When the gas-phase reaction GeCl2(OH)2 → GeCl(OH)2 + Cl is calculated with PBE0-D3(BJ), the Ge-Cl distance to the leaving ligand in the reactant is 2.129 Å, the total Wiberg-Mayer bond order to the leaving ligand is 0.86, the relaxed force constant of the bond that breaks is 256 N/m, the Bader charge on the leaving ligand in the reactant is -0.54 e and the electronic dissociation energy to unrelaxed fragments is 396 kJ/mol.
We ran PBE0-D3(BJ) on the gas-phase reaction GeCl3(OEt) → GeCl2(OEt) + Cl and found that its Ge-Cl distance to the leaving ligand in the reactant is 2.125 Å, its total Wiberg-Mayer bond order to the leaving ligand is 0.87, its relaxed force constant of the bond that breaks is 261 N/m, its Bader charge on the leaving ligand in the reactant is -0.52 e and its electronic dissociation energy to unrelaxed fragments is 385 kJ/mol.